compound & space group & case & functional & relaxation volume of one Ag interstitial [Å3] & total magnetic moment of the cell with one extra Ag atom relative to the pristine cell [μB] \\
\hline
Hg2GeTe4 & I-4 & Ag at an interstitial site (Ag_i) & r2SCAN+rVV10 & 36.7 & 0.00 \\